formula  system  functional  remark  core-level Co 2p3/2 binding-energy shift (relative to the substrate's own line) [eV]  initial-state part of the Co 2p3/2 shift (relative to the substrate's own line) [eV]  final-state (screening) part of the Co 2p3/2 shift (relative to the substrate's own line) [eV]
pristine Co(0001)  surface Co atom (bonded to 9 Co, and to Cl of the adsorbate; 0.1 Å above the adsorbate-free surface's top heavy atom) beside intact adsorbed SiMe3Cl, adsorbate coverage of 1.19 per nm²  r2SCAN ΔSCF on r2SCAN+rVV10 geometries  its lab check passed, but had no case like this; at best metastable, as a reacted form is lower; about the mean of a spin-split line  -0.18  -0.23  0.05
clean CoSi2(111) with the surface stacking sequence Si/Co/Si  surface Co atom (bonded to 7 Si, and to Si of the adsorbate; 0.4 Å below the adsorbate-free surface's top heavy atom) beside intact adsorbed SiH2(NMe2)2, adsorbate coverage of 0.91 per nm²  r2SCAN ΔSCF on r2SCAN+rVV10 geometries  its lab check passed, but had no case like this; partly dissociated, with a bond stretched by over 18%  0.11  0.15  -0.04